Computed values

Task: estimate the PBEsol result for Y2ScAlN4 in C2/m.
Answer: ρ 5.258 g/cc, average distance from each atom to its closest neighbor 2.241 Å, length of lattice vector a 10.68 Å, lattice constant b 3.236 Å, unit-cell edge length c 5.662 Å and conventional-cell β 99.31 degrees

Q: What does PBEsol give for LiCaH3 in Pm-3m?
A: The ρ is 1.816 g/cc, the average distance from each atom to its closest neighbor is 1.937 Å, the length of lattice vector a is 3.577 Å and the Ca-site bond length averaged over the 12 nearest neighbours is 2.529 Å.

Task: estimate the HSE06 result for PbLa₂O₄ in Cmcm, #63.
Answer: ρ 7.265 g/cc, average distance from each atom to its closest neighbor 2.380 Å, length of lattice vector a 3.611 Å, lattice constant b 11.89 Å, unit-cell edge length c 11.69 Å and Pb-site bond length averaged over the 2 nearest neighbours 2.355 Å

Q: What does r2SCAN give for Sn3Si in I-42d?
A: The ρ is 6.468 g/cc, the average distance from each atom to its closest neighbor is 2.839 Å, the length of lattice vector a is 7.961 Å, the unit-cell edge length c is 6.226 Å and the Si-site bond length averaged over the 6 nearest neighbours is 2.872 Å.

Q: What does r2SCAN+D3(BJ) give for LiYI₄ in C2/m, #12?
A: The ρ is 4.458 g/cc, the average distance from each atom to its closest neighbor is 2.894 Å, the length of lattice vector a is 17.31 Å, the lattice constant b is 8.592 Å, the unit-cell edge length c is 12.10 Å and the conventional-cell β is 90.68 degrees.

Q: What does PBEsol give for Ni₃Ag₂In in C2, #5?
A: The ρ is 10.06 g/cc, the average distance from each atom to its closest neighbor is 2.604 Å, the length of lattice vector a is 8.236 Å, the lattice constant b is 4.568 Å, the unit-cell edge length c is 5.188 Å and the conventional-cell β is 121.0 degrees.

Q: What does r2SCAN give for RuPtAl2 in Fmm2?
A: The ρ is 10.68 g/cc, the average distance from each atom to its closest neighbor is 2.576 Å, the length of lattice vector a is 6.044 Å, the lattice constant b is 12.10 Å and the unit-cell edge length c is 11.91 Å.

Task: estimate the r2SCAN result for WCu₃ in P4/mmm, #123.
Answer: ρ 12.27 g/cc, average distance from each atom to its closest neighbor 2.546 Å, length of lattice vector a 2.628 Å, unit-cell edge length c 7.341 Å and Cu-site bond length averaged over the 12 nearest neighbours 2.597 Å

Q: What does r2SCAN give for AuCuIn₂Bi₄ in P3m1, #156?
A: The ρ is 10.01 g/cc, the average distance from each atom to its closest neighbor is 2.926 Å, the length of lattice vector a is 4.528 Å, the unit-cell edge length c is 12.39 Å and the average Bi-site bond length (first coordination sphere) is 3.024 Å.

Q: What does r2SCAN give for W₂RuPt₉ in P4/mmm, #123?
A: The ρ is 20.29 g/cc, the average distance from each atom to its closest neighbor is 2.725 Å, the length of lattice vector a is 3.945 Å, the unit-cell edge length c is 11.69 Å and the Ru-site bond length averaged over the 12 nearest neighbours is 2.797 Å.

Q: What does r2SCAN give for Pt₂Cu₂Zn in R3̄m, #166?
A: The ρ is 14.22 g/cc, the average distance from each atom to its closest neighbor is 2.591 Å, the length of lattice vector a is 2.700 Å, the unit-cell edge length c is 32.33 Å and the Zn-site bond length averaged over the 12 nearest neighbours is 2.629 Å.

Task: estimate the r2SCAN result for ZrPdGe₂ in P4/nmm, #129.
Answer: ρ 8.207 g/cc, average distance from each atom to its closest neighbor 2.686 Å, length of lattice vector a 3.883 Å, unit-cell edge length c 9.201 Å and Pd-site bond length averaged over the 4 nearest neighbours 2.576 Å

Q: What does r2SCAN+rVV10 give for PbSiC₃ in R3m, #160?
A: The ρ is 7.206 g/cc, the average distance from each atom to its closest neighbor is 1.862 Å, the length of lattice vector a is 2.894 Å, the unit-cell edge length c is 51.73 Å and the average Pb-site bond length (first coordination sphere) is 2.591 Å.

Task: estimate the PBEsol result for Gd₂YMn₄Sn₄ in Immm, #71 (remark: not the ground state).
Answer: ρ 7.937 g/cc, average distance from each atom to its closest neighbor 2.777 Å, length of lattice vector a 4.459 Å, lattice constant b 7.163 Å, unit-cell edge length c 14.38 Å and Gd-site bond length averaged over the 17 nearest neighbours 3.399 Å

Task: estimate the HSE06 result for In2TiFCl4 in P4/mmm.
Answer: ρ 3.229 g/cc, average distance from each atom to its closest neighbor 2.540 Å, length of lattice vector a 7.556 Å, unit-cell edge length c 3.948 Å and In-site bond length averaged over the 16 nearest neighbours 3.697 Å

Q: What does r2SCAN give for Al in P6/mmm?
A: The ρ is 2.728 g/cc, the average distance from each atom to its closest neighbor is 2.667 Å, the length of lattice vector a is 4.556 Å, the unit-cell edge length c is 2.741 Å and the average Al-site bond length (first coordination sphere) is 2.873 Å.
As measured, Al (cubic, Fm-3m) has a density of 2.7 g/cm³ (293 K).

Task: estimate the r2SCAN result for Ti₂Co₄InAl in P4/mmm, #123 (remark: doubtful).
Answer: ρ 7.469 g/cc, average distance from each atom to its closest neighbor 2.551 Å, length of lattice vector a 4.176 Å, unit-cell edge length c 6.033 Å and In-site bond length averaged over the 8 nearest neighbours 2.628 Å

Task: estimate the r2SCAN result for MgAuBi in P6₃/mmc, #194.
Answer: ρ 10.40 g/cc, average distance from each atom to its closest neighbor 2.980 Å, length of lattice vector a 5.069 Å, unit-cell edge length c 6.174 Å and Mg-site bond length averaged over the 12 nearest neighbours 3.272 Å

Task: estimate the r2SCAN result for LaGa₂ in Fd3̄m, #227.
Answer: ρ 7.118 g/cc, average distance from each atom to its closest neighbor 3.006 Å, length of lattice vector a 8.039 Å and Ga-site bond length averaged over the 6 nearest neighbours 2.842 Å

Task: estimate the r2SCAN result for RuPd₃Pt₂Si₃ in Amm2, #38.
Answer: ρ 11.53 g/cc, average distance from each atom to its closest neighbor 2.409 Å, length of lattice vector a 3.706 Å, lattice constant b 11.14 Å, unit-cell edge length c 6.241 Å and Pt-site bond length averaged over the 12 nearest neighbours 2.750 Å

Task: estimate the r2SCAN result for YCuSn2S4 in P2/m.
Answer: ρ 4.884 g/cc, average distance from each atom to its closest neighbor 2.740 Å, length of lattice vector a 6.689 Å, lattice constant b 3.945 Å, unit-cell edge length c 7.071 Å and conventional-cell β 109.3 degrees

Task: estimate the r2SCAN result for AgCu₂AsTe₃S in Cm, #8.
Answer: ρ 5.865 g/cc, average distance from each atom to its closest neighbor 2.419 Å, length of lattice vector a 8.504 Å, lattice constant b 8.495 Å, unit-cell edge length c 7.019 Å and conventional-cell β 126.0 degrees

Q: What does HSE06 give for AlGaTa2O8 in Cm?
A: The ρ is 6.711 g/cc, the average distance from each atom to its closest neighbor is 1.876 Å, the length of lattice vector a is 12.32 Å, the lattice constant b is 3.795 Å, the unit-cell edge length c is 6.519 Å and the conventional-cell β is 107.7 degrees.

Task: estimate the r2SCAN result for PtBiS in P213.
Answer: ρ 11.29 g/cc, average distance from each atom to its closest neighbor 2.592 Å, length of lattice vector a 6.354 Å and Bi-site bond length averaged over the 4 nearest neighbours 2.722 Å

Q: What does r2SCAN give for In₂Ga₃As₃Sb₂ in R3m, #160?
A: The ρ is 5.465 g/cc, the average distance from each atom to its closest neighbor is 2.560 Å, the length of lattice vector a is 4.264 Å, the unit-cell edge length c is 52.51 Å and the As-site bond length averaged over the 4 nearest neighbours is 2.569 Å.

Q: What does r2SCAN give for Ga₄NbSe₈ in C2/m, #12?
A: The ρ is 5.210 g/cc, the average distance from each atom to its closest neighbor is 2.451 Å, the length of lattice vector a is 17.19 Å, the lattice constant b is 3.707 Å, the unit-cell edge length c is 12.89 Å and the conventional-cell β is 128.8 degrees.

Q: What does PBEsol give for Co₃P in I4̄, #82?
A: The ρ is 8.352 g/cc, the average distance from each atom to its closest neighbor is 2.192 Å, the length of lattice vector a is 8.761 Å, the unit-cell edge length c is 4.305 Å and the average Co-site bond length (first coordination sphere) is 2.504 Å.

Task: estimate the r2SCAN result for FePt in Pm3̄m, #221 (remark: not the ground state).
Answer: ρ 14.68 g/cc, average distance from each atom to its closest neighbor 2.642 Å, length of lattice vector a 3.050 Å and minimum distance from Pt to any other atom 2.642 Å
When FePt (tetraferroplatinum, tetragonal, P4/mmm) is measured, the density is 15.16 g/cm³.

Q: What does HSE06 give for Cs₂NiF₄ in I4/mmm, #139?
A: The ρ is 5.008 g/cc, the average distance from each atom to its closest neighbor is 2.309 Å, the length of lattice vector a is 4.230 Å, the unit-cell edge length c is 14.85 Å and the Ni-site bond length averaged over the 6 nearest neighbours is 2.070 Å.

Task: estimate the r2SCAN result for Al₃SbAs₂ in P3̄m1, #164.
Answer: ρ 4.894 g/cc, average distance from each atom to its closest neighbor 2.653 Å, length of lattice vector a 3.768 Å, unit-cell edge length c 9.729 Å and Sb-site bond length averaged over the 6 nearest neighbours 2.901 Å

Q: What does r2SCAN give for Mo₂CrSi₆ in C222, #21?
A: The ρ is 5.941 g/cc, the average distance from each atom to its closest neighbor is 2.496 Å, the length of lattice vector a is 4.507 Å, the lattice constant b is 7.883 Å, the unit-cell edge length c is 6.488 Å and the Mo-site bond length averaged over the 10 nearest neighbours is 2.591 Å.

Q: What does rev-vdW-DF2 give for ZnSn2O3 in P4mm?
A: The ρ is 5.536 g/cc, the average distance from each atom to its closest neighbor is 2.129 Å, the length of lattice vector a is 3.873 Å, the unit-cell edge length c is 14.03 Å and the Zn-site bond length averaged over the 4 nearest neighbours is 2.011 Å.